DFT results

MnCoN2 [P-4m2, No. 115] (1 + 1 superlattice) was studied in PBEsol+DMFT, where its maximum long-time d-shell magnetic moment in the paramagnetic phase equals 0.658 μB, its highest instantaneous on-site magnetic moment of the d electrons equals 2.051 μB and its quasiparticle mass enhancement equals 1.718. Within RPA@r2SCAN, Cu2AlB2 [Cmmm] is found to have a ΔEf of 0.20 eV per atom. Within PET-OMat-S (machine-learned potential), Cu2GeSTe2 [Imm2, No. 44] is found to have a G_VRH of 21.76 GPa, a Hill Young's modulus EH of 57.66 GPa, a ν_VRH of 0.325, a longitudinal wave velocity of the polycrystalline aggregate of 3.895 km/s, a vt (polycrystal) of 1.984 km/s and an elastic-constant Debye temperature TD of 228.2 K. Within PBEsol, Zn3Co [I4/mmm, No. 139] is found to have an atomic volume of 12.3 A^3/atom. Within r2SCAN, Cu3Ni3Sn2 [P-6m2, No. 187] (1 + 1 superlattice) is found to have a ΔEf of -0.06 eV per atom. BaLiCuO2 [P-4m2] (2 + 2 superlattice) was studied in r2SCAN, where its ΔEf equals -1.84 eV per atom. ZnCdGa2O5 [R3m, No. 160] (1 + 1 superlattice) was studied in r2SCAN, where its ΔEf equals -1.71 eV per atom. Within PBEsol, Cs2Tl2NiPdSe4 [Pmn21, No. 31] (2 + 2 superlattice) is found to have a ΔEf of -0.56 eV per atom. HfGe [Pnma, No. 62] was studied in r2SCAN, where its density of states within about 0.4 eV of the Fermi energy equals 0.264 states/eV per atom. CaUSi4 [Pmma, No. 51] (2 + 2 superlattice) was studied in PBEsol (remark: not the ground state), where its average distance from Ca to its 12 nearest neighbors equals 3.056 angstrom. Within HSE06, InGaAsSb [P2221] is found to have a theoretical Eg of 0.22 eV. Within PBEsol, HfZrNb4N2 [P21/m, No. 11] (2 + 2 superlattice) is found to have a density of states within about 0.4 eV of the Fermi energy of 0.782 states/eV per atom. YBiO3 [P-3m1] (2 + 2 superlattice) was studied in PBEsol, where its conduction-band effective mass equals 0.56 m₀. Pt2Rh2CuAl3 [Pmmm, No. 47] (1 + 1 superlattice) was studied in PBEsol, where its atomic volume equals 13.6 A^3/atom. Within r2SCAN, CaCoSi [P4/nmm, No. 129] is found to have a density of states within about 0.4 eV of the Fermi energy of 0.540 states/eV per atom. Zr4CoIr [I422, No. 97] was studied in PBEsol, where its ΔEf equals -0.46 eV per atom. ZrPtNiCd [F-43m, No. 216] was studied in LDA (remark: doubtful: it includes the strain energy of another functional's geometry), where its ΔEf equals -0.54 eV per atom. Within SevenNet-0 (machine-learned potential), BaNiRuGe2 [I-4m2, No. 119] (remark: doubtful: it relaxed to a cell whose proportions differ from the given one's by over 8%) is found to have a G_VRH of 21.96 GPa, a Hill Young's modulus EH of 58.55 GPa, a C11 of 104.8 GPa, a C12 of 44.93 GPa, a C13 of 47.43 GPa and a C33 of 59.41 GPa. Ta2Mo2CoIrRh2 [Pmmm, No. 47] (2 + 2 superlattice) was studied in HSE06, where its density of states within about 0.4 eV of the Fermi energy equals 0.596 states/eV per atom. Ba2HFI2 [P-4m2, No. 115] (1 + 1 superlattice) was studied in PET-MAD-S 1.6 (machine-learned potential), where its compression modulus equals 28 GPa. CuHg2GaSe2S2 [Cm, No. 8] (2 + 2 superlattice) was studied in PBEsol, where its atomic volume equals 23.5 A^3/atom. Within PBEsol, Sr2La2CoRh [Amm2, No. 38] (1 + 1 superlattice) is found to have a density of states within about 0.4 eV of the Fermi energy of 0.949 states/eV per atom. Within PBEsol, TaTiSi [P4/mbm, No. 127] (1 + 1 superlattice) is found to have a density of states within about 0.4 eV of the Fermi energy of 0.617 states/eV per atom. La2C2N4BrCl [Pm, No. 6] (1 + 1 superlattice) was studied in r2SCAN, where its atomic volume equals 16.5 A^3/atom.